crystal, symmetry, method, unscreened plasma energy of free electrons [eV], least unscreened plasma energy over polarisations [eV], lowest plasmon [eV], plasmonic quality −ε1/ε2 at 633 nm, sunlight absorbed by an opaque piece [%], daylight through a 10 nm film [%]
Ta4BC2, Cmcm, r²SCAN, 3.43, 3.01, 23.21, 0.06, 43, 22